First-principles data

When the etch step (*O)3SiF + HF(g) + H2O(g) → (*O)2SiF2 + *OH + H2O(g) (HF breaking the Si-O back bond, with H2O as the proton's relay; biaxially strained by -2%) on α-cristobalite SiO2(101) at a single-silanol coverage of 4.9 groups/nm² (simulation box with 1.57 nm² in-plane area) is calculated with HSE06-D3(BJ)//r²SCAN+rVV10 (remark: not checked against measurements; a better way to the gas may need less), the energy required to desorb the volatile reaction product is 0.69 eV.

When the reaction H* + H* → H2(g) (recombinative desorption) at neighbouring atoms of two dimers in one row (Ge-H and Ge-H) on otherwise clean Ge(001)-2×1, with one Ga atom as the first atom's partner in its dimer (2.56 nm² cell) is calculated with r²SCAN+rVV10 (remark: not checked against measurements; includes a rearrangement after desorption), the energy needed to release the adsorbed product into the gas phase is -0.12 eV.

We ran rev-vdW-DF2//r²SCAN+rVV10 on the etch step (*Ge)GeCl3 + Cl(g) → *Ge• + GeCl4(g) (Cl• breaking the last Ge-Ge back bond) on Ge(111), with one H on each top Ge atom (1.25 nm² cell) (remark: not checked against measurements; its electronic state is in doubt) and found that its energy of the desorbed gaseous product relative to its adsorbed state is 0.28 eV.

We ran HSE06-D3(BJ)//r²SCAN+rVV10 on the etch step (*N)(*O)2Si(NH2) + HF(g) + NH3(g) → (*N)(*O)SiF(NH2) + *OH + NH3(g) (HF breaking the Si-O back bond, with NH3 as the proton's relay) on a-Si2N2O with coverages of 1.7 nm⁻² for NH2, 3.4 nm⁻² for OH and 3.4 nm⁻² for NH (Si site with initial bond lengths Si-O 1.63, 1.64 Å and Si-N 1.71, 1.72 Å, breaking the 1.63 Å bond, 1.18 nm² cell) (remark: not checked against measurements; a better way to the gas may need less; its edge-sharing tetrahedra may be unusually reactive; one patch of a glass that a learned potential made; one site of one small amorphous model; the surface is metastable, as it has a lower form) and found that its energy required to desorb the volatile reaction product is 0.86 eV.

When the etch step *PH2 + *PH → *P + PH3(g) (PH3 forming from PH2 and a neighbouring PH; once the site has reacted with 3 HCl) on clean GaP(110) (simulation box with 1.25 nm² in-plane area) is calculated with r²SCAN+rVV10 (remark: not checked against measurements; a better way to the gas may need less; the product's form varies between like surfaces), the energy required to desorb the volatile reaction product is 1.03 eV.

When the etch step (*N)2(*NH)SiCl + HF(g) + H2O(g) → (*N)2SiClF···*NH2 + H2O(g) (HF adding across the Si-N back bond (to *NH), with H2O as the proton's relay) on β-Si3N4(0001) with 6.0 NH2 and 6.0 NH per nm² (1.50 nm² cell) is calculated with HSE06-D3(BJ)//r²SCAN+rVV10 with a CCSD(T) cluster correction (remark: not checked against measurements; includes a rearrangement after desorption; other bonds change too), the energy required to desorb the volatile reaction product is -1.13 eV.